DFT results

crystal; system; method; remark; energy change on dopant segregation from the middle of the slab (negative if energetically preferred) [eV per N]
a free-standing (001) film of 6 cation layers cut from polar orthorhombic (Pca21) Hf0.5Zr0.5O2; polar axis c, Hf and Zr in alternate planes, 1×2 cell, with 2 × (OH⁻ added on the positive face and H⁺ added on the negative face), doped with 1 N for O and 1 F for O per 53 Å² cell, dopants in the outermost cation layer at the polarization's negative face; PBEsol on r2SCAN+rVV10 geometries; the same calculation in r2SCAN+rVV10 missed its lab check; -1.603